DFT results

Compound & Space group & Method & Lowest q = 0 optical phonon frequency ν$_{opt}$ (minus sign if imaginary) [cm^-1] & ε$_{∞}$ (isotropic average) & n$_{avg}$ (long-wavelength limit, mean over directions) & Optical anisotropy Δn (n$_{e}$ − n$_{o}$) \\
\hline
tetragonal GaBiO$_{2}$S & No. 99 & DFT (PBEsol) & 109.7 & 7.228 & 2.688 & -0.305 \\